Simulation summary

DFT-r2SCAN gives Cu5Si3 [P2_1/m] an enthalpy of formation of -0.01 eV atom⁻¹. DFT-r2SCAN gives the (301) ordered Cs0.5Li0.5F surface [I4/mcm] (remark: perhaps lowered by a distortion) a surface energy of 0.00 J/m2. DFT-HSE06 predicts that SrSc2O4 [Cmcm] has a calculated minimum direct band gap of 4.58 eV. DFT-r2SCAN predicts that TiCo2Zn [I4/mmm] has a net spin moment of 0.00 Bohr magnetons per atom. DFT-r2SCAN gives CsBiSe3 [P-1] (no spin) an atomic volume of 36.5 A^3/atom. r²SCAN+rVV10 gives Te2SeO9 [P-3c1] an enthalpy of formation of -0.76 eV atom⁻¹. DFT-r2SCAN predicts that Sc3MgCo2 [P4/mmm] has a K_0 of 72 GPa. r²SCAN+rVV10 gives Mn2HfSe4 [C2/c] a net spin moment of 0.00 Bohr magnetons per atom. PBE0 gives Ni2FeNbO6 [R3] a net spin moment of 0.50 Bohr magnetons per atom. DFT-r2SCAN predicts that Cu2Be2GeO5 [P-1] has an atomic volume of 10.5 A^3/atom. DFT-r2SCAN predicts that La3CrTiN6 [Cm] (remark: the magnetic order is undecided) has a net spin moment of 0.09 Bohr magnetons per atom. r²SCAN+U predicts that LiMnRhO4 [P3121] (element: Li) has an average binding energy per Li atom of 4.54 eV, an average voltage for full Li extraction of 4.54 V, a Li-induced volumetric strain with respect to the empty framework of -0.3 %, a decomposition energy after full lithium extraction (negative if stable) of 176 meV/atom and a maximum strain on full Li extraction of 0.4 %. r²SCAN+U+rVV10 gives MoOCl3 [P-42_1m] an atomic volume of 22.3 A^3/atom. DFT-r2SCAN gives Lu13Co18H24 [P4/mmm] a K_0 of 120 GPa. DFT-r2SCAN predicts that ordered MgSe0.6S0.4 [R-3m] has an atomic volume of 19.3 A^3/atom. DFT-r2SCAN gives CoSc2VN4 [P-1] an atomic volume of 9.9 A^3/atom.